Calculated properties

TaCo (Pm-3m), -3% biaxial strain in the (001) plane by GGA-PBEsol (remark: not the ground state) => mean atomic volume 14.0 Å³ per atom
Cd₄HgSTe₄ (R3m, No. 160) by r²SCAN => elastic-constant Debye temperature T_D 160.9 K
tetragonal SrHfO3 (I4/mcm), +0.75% uniaxial strain along [110] by HSE => mean transverse strain ε_trans -0.129 %
Mn2Pd3Ni (C2/m), -2.4% uniaxial strain along [010], other dimensions held by AM05 => calculated energy band gap 0.00 eV
MoCo3B2 (P6/mmm) by HSE (remark: doubtful: a missing or small moment may come from starting with too little spin, or none) => mean atomic volume 9.3 Å³ per atom
Mn₅Pd (P3̄m1, No. 164), at the lattice parameters of Co₅Pd by N12 (remark: doubtful) => electronic DOS in a window of about ±0.2 eV centered on the Fermi energy 1.391 states/eV per atom, spin polarisation of the electronic states near the Fermi level 11.34 %, largest atomic spin magnetic moment 0.656 μB
Lu₆TeO₁₂ (R3̄, No. 148) by r²SCAN => mean atomic volume 12.9 Å³ per atom
Al6Te2Se3S (P3m1) by rev-vdW-DF2 => direction-averaged hole mass m_h (harmonic mean) 0.345 m_e
FeAu₃Cu (C2/c, No. 15) by HSE => magnetic moment per atom 0.69 μ_B/atom
Sc4RuCo2Zn (R-3m) by r²SCAN => heat of formation -0.38 eV atom⁻¹
WTi₂O₆ (C2, No. 5) by HSE => electronic DOS in a window of about ±0.2 eV centered on the Fermi energy 0.114 states/eV per atom, spin polarisation of the electronic states near the Fermi level 99.89 %, largest atomic spin magnetic moment 0.592 μB
Zn2GaGe (Pmma) by MS-PBEl => electronic DOS in a window of about ±0.2 eV centered on the Fermi energy 0.327 states/eV per atom
HfVS₃Te (P3m1, No. 156), -3% isotropic strain within the (0001) plane by TM => calculated energy band gap 0.00 eV
TlPtF₃ (Pm3̄m, No. 221) by r²SCAN => heat of formation -1.31 eV atom⁻¹
Ag2ZnSiSeTe3 (Cm) by GGA-PBEsol => average of the 4 shortest interatomic distances from the Zn site 2.632 Å
CaFeSb₂O₆ (R3, No. 146) by PET-OMat-S (machine-learned potential) (remark: without LO-TO splitting) => highest optical phonon frequency at Γ 639 cm-1